Calculated properties

With HSE, we obtain for Si replacing As (Si(As)) in As2BaO8Zr [P-3, #147] (1 out of 6) (remark: doubtful: it includes the strain energy of another functional's geometry) a substitution energy of -2.38 eV.
With BEEF-vdW, we obtain for P substituting for Sb in a sheet of SbBO3 (1 in 6) (remark: doubtful: it includes the strain energy of another functional's geometry) a substitution energy of -0.21 eV.
Calculations on P substituting for N in SrIrBN [P4/nmm] (1 in 8) with GGA-PBEsol yield a substitution energy of 1.91 eV.
Calculations on Sb substituting for Sn (11-fold site) in LaRhSn5 [P4/mmm] (1 in 20) with HSE (remark: doubtful: it includes the strain energy of another functional's geometry) yield a substitution energy of 0.06 eV.
Calculations on Co replacing Rh (Co(Rh)) in NbRhSi [Pnma, #62] (1 out of 8) with GAM (remark: doubtful: it includes the strain energy of another functional's geometry) yield a substitution energy of 0.65 eV.
With MACE-MPA-0 (machine-learned potential), we obtain for Au replacing Mg (Au(Mg)) in Ag5CuMg2 [Pbam, #55] (1 out of 8) a substitution energy of 0.41 eV.
Calculations on Sr substituting for K in KNaLi2S2 [P4mm] (1 in 4) with GGA-PBEsol yield a substitution energy of 0.40 eV.
With optB88-vdW, we obtain for Ir replacing Nb (Ir(Nb)) in CrB-type BNb (1 out of 14) (remark: doubtful: it includes the strain energy of another functional's geometry) a substitution energy of 1.77 eV.